DFT results

With r²SCAN, we obtain for monoclinic KCdFBrCl (space group Pm) an energy relative to the composition-weighted average of KCdFCl<sub>2</sub> and KCdFBr<sub>2</sub> in their P21/m forms of 2.001 meV/atom. With PBEsol+D3, we obtain for monoclinic K<sub>2</sub>Cd<sub>2</sub>F<sub>2</sub>Br<sub>3</sub>Cl (space group Pm) (remark: doubtful: it includes the strain energy of another functional's geometry) an energy relative to the composition-weighted average of KCdFCl<sub>2</sub> and KCdFBr<sub>2</sub> in their P21/m forms of 5.607 meV/atom.